Simulation summary

With r2SCAN+rVV10, we obtain for the reaction N-H* + Ti(OEt)4 → N-Ti(OEt)3* + EtOH (first ligand exchange) on β-Si3N4(0001) with 6.0 NH2 and 6.0 NH per nm² (1.50 nm² cell) (remark: charges from the smooth valence density) a q_Bader(reacting H) at the TS of 0.56 e, a q_Bader(reacting Ti) at the TS of 2.23 e and a q_Bader(reacting O) at the TS of -1.22 e.

Calculations on the reaction O-H* + InMe3 → O-InMe2* + CH4 (first ligand exchange) on hydroxylated bixbyite Y2O3(111) surface with a bridging OH density of 3.1 nm⁻² (1.94 nm² slab cell) with r2SCAN+rVV10 yield a net Bader charge of the reacting H atom at the saddle point of 0.42 e, a net Bader charge of the reacting In atom at the saddle point of 1.39 e and a net Bader charge of the reacting C atom at the saddle point of -0.40 e.

With r2SCAN+rVV10, we obtain for the reaction C5H5* → C5H4* + H* (ligand's decomposition on a metal; following CpH → C5H5* + H) on Cu(111) clean surface (0.88 nm² slab cell) a net Bader charge of the reacting H atom at the saddle point of -0.06 e.

With r2SCAN+rVV10, we obtain for the etch step *AsH2 + *AsH → *As + AsH3(g) (AsH3 forming from AsH2 and a neighbouring AsH; once the site has reacted with 3 HBr) on InAs (110) surface, no adsorbates (lateral cell area of 1.57 nm²) a Bader charge of the reacting H at the TS of -0.05 e.

Calculations on the reaction O-H* + O-AlMe(OiPr)* → (O)2Al(OiPr)* + CH4 (later ligand exchange; following O-H* + AlMe2(OiPr) → O-AlMe(OiPr)* + CH4; the grafted Al is bonded to one O and one OH of the surface) on amorphous Ta2O5 with a surface OH concentration of 4.7 per nm² (1.27 nm² slab cell) with r2SCAN+rVV10 (remark: one patch of a glass that a learned potential made) yield a net Bader charge of the reacting H atom at the saddle point of 0.50 e, a net Bader charge of the reacting Al atom at the saddle point of 2.57 e and a net Bader charge of the reacting C atom at the saddle point of -0.67 e.

Calculations on the reaction C2H5* + H* → C2H6(g) (recombinative desorption) at two neighbouring top atoms (N-C2H5 and N-H) on InN(000-1) surface with spectator H adatoms away from the reaction site (three out of four top-layer atoms carry H, 1.30 nm² simulation cell) with r2SCAN+rVV10 (remark: its electronic state is in doubt) yield a net Bader charge of the reacting H atom at the saddle point of 0.23 e and a net Bader charge of the reacting C atom at the saddle point of -0.08 e.